DFT results

Task: estimate the PBEsol+DMFT result for the (10-10) surface of beta-Nb2C (P-31m) (6.2 Å film).
Answer: calculated band gap 0.00 eV
In the lab, bulk NbC0.5 (alloy, orthorhombic) shows a band gap of 0 eV (a metal, no gap).

Q: What does LDA give for PdPtF8 (#44) (remark: doubtful: it relaxed to a cell whose proportions differ from the given one's by over 8%)?
A: The calculated band gap is 0.75 eV.

Q: What does r2SCAN give for PtGeTe (#29)?
A: The calculated band gap is 0.19 eV.

Task: estimate the HSE06+D3 result for a 2D form of Cu2SnCl6 (#148) (2 layers).
Answer: calculated band gap 2.39 eV

Task: estimate the HSE06 result for a (10-10)-oriented surface of TaMo5 (#164) (11.6 Å film).
Answer: calculated band gap 0.00 eV

Q: What does PBEsol give for a (010)-oriented surface of ScTi2N2 (#71) (6.2 Å film)?
A: The calculated band gap is 0.00 eV.

Task: estimate the WC result for MgGaAlO4 (#74).
Answer: calculated band gap 3.84 eV

Task: estimate the HSE06 result for a (010)-oriented surface of ordered Hf0.5Zr1.5S3 (#12) (16.0 Å film).
Answer: calculated band gap 0.00 eV

Task: estimate the HSE06 result for a (100)-oriented surface of palladium silicide (#129) (9.3 Å film).
Answer: calculated band gap 0.00 eV
In experiments on bulk Pd2Si (P-62m), the band gap is 0 eV (a metal, no gap).

Task: estimate the rev-vdW-DF2 result for SnBiSbTe4 (P2/m).
Answer: calculated band gap 0.35 eV

Q: What does r2SCAN give for a thin (110)-oriented layer of La2AlSi (about 10 Å thick (on the ordered crystal's own axes), with Y for the outermost La)?
A: The calculated band gap is 0.00 eV.

Q: What does HISS+SOC give for a (110)-oriented surface of CsBr2 (#139) (13.8 Å film)?
A: The calculated band gap is 3.52 eV.

Q: What does HISS+SOC give for Na4TlI5 (#71)?
A: The calculated band gap is 3.49 eV.

Task: estimate the HSE06 result for La2PtSe (#194).
Answer: calculated band gap 0.00 eV

Q: What does HISS give for the (11-20) surface of La4Zn3Ga (R-3m) (7.8 Å film)?
A: The calculated band gap is 0.00 eV.

Q: What does v2-sregTM give for a (010)-oriented surface of WMoIrAg (#25) (6.7 Å film)?
A: The calculated band gap is 0.00 eV.

Q: What does PBEsol give for a (110)-oriented surface of HfTi2C2N (#107) (4.4 Å film)?
A: The calculated band gap is 0.00 eV.

Q: What does HSE03 give for a (100)-oriented surface of Ga3NPSb (#44) (3.7 Å film)?
A: The calculated band gap is 0.00 eV.

Task: estimate the HSE06 result for a (11-20)-oriented surface of vanadium(III) sulfide (#167) (5.6 Å film).
Answer: calculated band gap 0.00 eV

Q: What does HSE06 give for a (11-20)-oriented surface of TaCoNiSi3 (#160) (7.7 Å film)?
A: The calculated band gap is 0.00 eV.

Q: What does vdW-DF-cx give for YIrBi (#189)?
A: The calculated band gap is 0.00 eV.

Task: estimate the PBEsol result for a (101)-oriented surface of Au5Zn4Ge (#123) (9.4 Å film).
Answer: calculated band gap 0.00 eV

Task: estimate the HSE06 result for a (100)-oriented surface of CsCu2Cl2I (#11) (7.1 Å film).
Answer: calculated band gap 3.49 eV

Task: estimate the HSEsol result for Mg3Hf2TiN6 (C2/m).
Answer: calculated band gap 1.72 eV